Q: What does PBEsol give for La on In's site in zinc-blende InAs (F-43m) (neutral) (remark: from a small supercell, whose images affect the defect strongly; the host's gap nearly or wholly closes in this functional)?
A: The stretching force constant between La and As (the 4 nearest As) is 5.6 eV/Å².